DFT results

Crystal & Symmetry & System & Theory & Result & measured \\
\hline
zinc-blende CdS & - & -1% biaxial strain in the (110) plane & DD-PBE0 & computed minimum direct energy gap 2.098 eV & unstrained CdS (zincblende, F-43m): band gap = 2.53 eV (300 K, direct) \\
MoTiSSe$_{3}$ & P3m1 & +0.8% biaxial strain in the (0001) plane & rVV10 & lowest ω$_{opt}$(Γ) (< 0 if imaginary) 22.92 cm^-1 & - \\
ScPdGa & Cmcm & - & WC & density of electronic states g(E) within roughly 0.2 eV on either side of the Fermi level 0.468 states/eV per atom & - \\
La2MgZnN & P4/mmm & - & r2SCAN & density of electronic states g(E) within roughly 0.4 eV on either side of the Fermi level 0.621 states/eV per atom; maximum phonon frequency at Γ (simulation cell) 517.8 cm^-1 & - \\